Computed values

RbLi2N3H6 (space group Cmcm, No. 63) | r2SCAN+rVV10 | mean atoms-in-molecules (AIM) charge on Rb: 0.84 e | mean atoms-in-molecules (AIM) charge on Li: 0.88 e | mean atoms-in-molecules (AIM) charge on N: -1.42 e | mean atoms-in-molecules (AIM) charge on H: 0.28 e
δ-Pu (space group Fm-3m, No. 225) | DFT-r2SCAN | mean atoms-in-molecules (AIM) charge on Pu: 0.00 e
CdAgNa2Cl5 (space group Cmc2_1, No. 36) | r2SCAN+rVV10 | mean atoms-in-molecules (AIM) charge on Na: 0.89 e | mean atoms-in-molecules (AIM) charge on Ag: 0.59 e | mean atoms-in-molecules (AIM) charge on Cd: 1.21 e | mean atoms-in-molecules (AIM) charge on Cl: -0.72 e
GaICl (space group C2/m, No. 12) | r2SCAN+rVV10 | mean atoms-in-molecules (AIM) charge on Ga: 0.91 e | mean atoms-in-molecules (AIM) charge on I: -0.32 e | mean atoms-in-molecules (AIM) charge on Cl: -0.59 e
CuIn5 (space group P4/mmm) | DFT-r2SCAN | mean atoms-in-molecules (AIM) charge on Cu: -0.24 e | mean atoms-in-molecules (AIM) charge on In: 0.05 e
TeSO4 (space group C2/c) | r2SCAN+rVV10 | mean atoms-in-molecules (AIM) charge on Te: 2.42 e | mean atoms-in-molecules (AIM) charge on S: 2.48 e | mean atoms-in-molecules (AIM) charge on O: -1.23 e
Mg5Pt6Ag (space group Immm) | DFT-r2SCAN | mean atoms-in-molecules (AIM) charge on Mg: 1.63 e | mean atoms-in-molecules (AIM) charge on Pt: -1.35 e | mean atoms-in-molecules (AIM) charge on Ag: -0.04 e
ScPt2In (space group Cmcm) | DFT-r2SCAN | mean atoms-in-molecules (AIM) charge on Sc: 1.72 e | mean atoms-in-molecules (AIM) charge on Pt: -1.19 e | mean atoms-in-molecules (AIM) charge on In: 0.66 e
Mo2ZrO8 (space group C2/m, No. 12) | r2SCAN+rVV10 | mean atoms-in-molecules (AIM) charge on Zr: 2.78 e | mean atoms-in-molecules (AIM) charge on Mo: 2.78 e | mean atoms-in-molecules (AIM) charge on O: -1.04 e
CuSr2AsP (space group Pmmn, No. 59) | r2SCAN+rVV10 | mean atoms-in-molecules (AIM) charge on Sr: 1.42 e | mean atoms-in-molecules (AIM) charge on Cu: -0.04 e | mean atoms-in-molecules (AIM) charge on As: -1.41 e | mean atoms-in-molecules (AIM) charge on P: -1.39 e
Sc8Ga2Sn (space group C2/m) | DFT-r2SCAN | mean atoms-in-molecules (AIM) charge on Sc: 0.91 e | mean atoms-in-molecules (AIM) charge on Ga: -2.44 e | mean atoms-in-molecules (AIM) charge on Sn: -2.41 e
Th3Ge2 (space group P4/mbm, No. 127) | DFT-r2SCAN | mean atoms-in-molecules (AIM) charge on Th: 1.02 e | mean atoms-in-molecules (AIM) charge on Ge: -1.53 e